DFT results

Formula & Space group & Case & Method & Density of states N(E) averaged over approximately EF ± 0.4 eV [states/eV per atom] \\
\hline
WB4 & Immm & Ta substituting for W, under +1.5% of biaxial strain in the (001) plane, 1 in 6 & DFT (r2SCAN) & 0.128 \\